Calculated properties

Ta$_4$CuNi$_2$ in Cmmm by LDA → density of electronic states g(E) within roughly 0.2 eV on either side of the Fermi level 0.980 states/eV per atom